Computed values

According to r2SCAN+rVV10 + SOC, a single C atom adsorbed on a suspended 2H-MoTe2 monolayer (remark: the same atoms are lower as another defect; such values missed their lab check) has a double donor level (+2/+1) above Ev of -0.33 eV, a double donor level (+2/+1) below Ec of 1.37 eV, a vacuum-aligned ε(+2/+1) of -5.28 eV, a donor level (+1/0) above Ev of 0.29 eV, a donor level (+1/0) below Ec of 0.75 eV and a vacuum-aligned ε(+1/0) of -4.65 eV.

According to r2SCAN+rVV10, the reaction 1/2 Br2(g) → Br(surface) on Br/NiSi(010) (coverage 0.9 atoms nm⁻², clean starting surface, Pnma cell with b shortest) (in-plane supercell area: 1.13 nm2) (remark: not checked against measurements; the starting surface has a lower form) has a mean reaction energy between zero coverage and this coverage of -2.24 eV.

According to r2SCAN+rVV10, the reaction Mg(C5H5)2(g) → MgC5H5* + C5H5* (dissociative adsorption; MgC5H5 goes to the Ga atom and C5H5 to the P atom) at two top atoms that surface each other across a trough (bare Ga and bare P) on clean GaP (110) facet (1.25 nm² simulation cell) has a ZPE correction to the adsorption energy of the unreacted adsorbed state of 0.01 eV and a change in the product's energy relative to the separated reactants on including ZPE of 0.03 eV.

According to ωB97M(2)//PBE0-D3(BJ), the gas-phase reaction cyclo[C(CH2CH3)(SiH3)CHCHCHCH] → cyclo[CH(CH2CH3)CHCHCHCH] + SiH2 (remark: the same calculation in ωB97M-V missed its lab check on main-group barriers) has an enthalpy of activation at 298 K for a single step of 290.0 kJ/mol.

At the LAK on r2SCAN geometries level, a Zn atom (bonded to 3 O; to 5 O without the defect; 2.44 Å from the defect) at interstitial H (charge -1; as a hydroxyl; nearest metals Zn at 2.3 Å, Zn at 2.4 Å, Zn at 2.5 Å, Zn at 2.7 Å and Zn at 2.9 Å) in amorphous In-Zn-O with In:Zn = 1:3 (remark: such values missed their lab check; a learned potential made the glass; it may ionize in a larger cell; metals trap two of the electrons, and in HSE06 such forms are almost never as stable as charge +1; includes a lasting rearrangement of the glass) shows an electric quadrupole interaction constant C_Q(⁶⁷Zn) of 22.2 MHz.

According to ωB97M-V//r2SCAN+rVV10, the reaction O-H* + Ru(EtCp)2 → O-Ru(EtCp)* + EtCpH (Ru(EtCp)2 = bis(ethylcyclopentadienyl)ruthenium) at a full inhibitor layer of butanethiol (bound by BuSH + OH* → C4H9S* + H2O; 3.3 per nm²) on amorphous HfO2 with 6.7 OH/nm² (1.19 nm² periodic slab model) (remark: not checked against measurements; from a constrained structure, not a true saddle; one patch of a glass that a learned potential made) has a ΔE‡ relative to the separated reactants of 0.81 eV, a ΔE‡ (from the adsorbed state) of 1.78 eV and a change in transition-state energy due to the inhibitor (inhibited − uninhibited, most favorable site on each) of -0.10 eV.

At the ωB97M-V//ωB97X-D3(BJ) level, gaseous AsOI (name: iodooxoarsenic) (remark: not checked against measurements; probably a little low, as the bonds to iodine come out too short) shows a vertical electron affinity EA_v of 1.70 eV and an anion vertical detachment energy of 2.16 eV.

According to HSE06 + Boltzmann transport with a constant mean free path, Ti2Rh (I4/mmm, no. 139) (after r2SCAN structural relaxation) (remark: the same calculation in r2SCAN missed its lab check) has a low-field Hall coefficient R0 for H ∥ a at T = 295 K of -1.08 ×10⁻¹⁰ m³/C, a 295 K low-field ordinary Hall coefficient (B along c, electrons negative, holes positive) of 4.45 ×10⁻¹⁰ m³/C and an orientation-averaged normal Hall coefficient at 295 K (low field, negative for n-type conduction) of 0.766 ×10⁻¹⁰ m³/C.